Calculated properties

r2SCAN+rVV10 run on substrate-free 1L 2H-MoS2 containing an intralayer S interstitial (remark: the same atoms are lower as another defect; not checked against measurements) finished: binding energy of the free neutral atom to the sheet (positive if bound) = -3.27 eV
HSE06 run on adatom of S on free-standing monolayer WS2 (2H) under 2% biaxial compression (remark: not checked against measurements) finished: binding energy of the free neutral atom to the sheet (positive if bound) = 1.50 eV
r2SCAN+rVV10 run on free-standing 2H-WSe2 monolayer with an adsorbed C atom (remark: the same atoms are lower as another defect; not checked against measurements) finished: binding energy of the free neutral atom to the sheet (positive if bound) = 1.57 eV
HSE06 run on free-standing 2H-MoSe2 monolayer with an adsorbed P atom (remark: the same atoms are lower as another defect; not checked against measurements) finished: binding energy of the free neutral atom to the sheet (positive if bound) = 0.23 eV
HSE06 run on substrate-free 1L h-BN with one adsorbed Sb atom (remark: lacks dispersion, which matters here; not checked against measurements) finished: binding energy of the free neutral atom to the sheet (positive if bound) = 0.01 eV
r2SCAN+rVV10 run on an adatom of P on free-standing monolayer phosphorene (remark: not checked against measurements) finished: binding energy of the free neutral atom to the sheet (positive if bound) = 1.95 eV
rev-vdW-DF2 run on an adatom of F on free-standing monolayer 1T-HfS2 (remark: depends on the cell's size; not checked against measurements) finished: binding energy of the free neutral atom to the sheet (positive if bound) = 2.99 eV
rev-vdW-DF2 run on substrate-free 1L 2H-MoTe2 containing an intralayer Co interstitial (remark: not checked against measurements) finished: binding energy of the free neutral atom to the sheet (positive if bound) = 3.89 eV
HSE06 run on interstitial Mo inside the layer in free-standing monolayer MoSSe (Janus 2H) (remark: the same atoms are lower as another defect; not checked against measurements) finished: binding energy of the free neutral atom to the sheet (positive if bound) = 0.72 eV
rev-vdW-DF2 run on free-standing GaSe monolayer with an Ti adatom (remark: the same atoms are lower as another defect; not checked against measurements) finished: binding energy of the free neutral atom to the sheet (positive if bound) = 3.45 eV